{"formula": "tetragonal Zn₆CdSnSe₈", "sg": "P4̄2m", "xc": "r²SCAN", "remark": "doubtful: the gap is so narrow that the bands may be inverted", "conduction-band effective mass [mₑ]": 0.27}